Computed values

## CdZnSe2 in P3m1, (11-20) surface, 8.2 Å film
r²SCAN+D3(BJ)-ATM results
remark: doubtful: it includes the strain energy of another functional's geometry
surface energy: 0.4 J/m2

## SnSiO4 in Pmn2_1, (1 0 0)-oriented surface, 5.9 Å thick film
PBE+D3(BJ) results
remark: doubtful: it includes the strain energy of another functional's geometry
surface energy: 1.1 J/m2

## barium silicide BaSi in Cmcm, (1 0 0)-oriented surface, 7.6 Å thick film
PBE results
surface energy: 0.8 J/m2

## orthorhombic SrH2, (0 0 1)-oriented surface, 18.0 Å thick film
optB88-vdW results
remark: doubtful: it includes the strain energy of another functional's geometry
surface energy: 0.7 J/m2

## marcasite FeTe2 in Pnnm, (010) surface, 9.2 Å film
PBEsol results
surface energy: 1.1 J/m2

## CrB-type MoB, (0 0 1)-oriented surface, 7.7 Å thick film
PW91 results
remark: doubtful: it includes the strain energy of another functional's geometry
surface energy: 3.5 J/m2

## AgAl in P-3m1, (10-10) surface, 10.3 Å film
PBE results
surface energy: 0.7 J/m2

## zirconium nitride Zr3N2 in R-3c, (0001)-oriented surface, 10.5 Å thick film
PET-MAD-S 1.6 (machine-learned potential) results
surface energy: 2.6 J/m2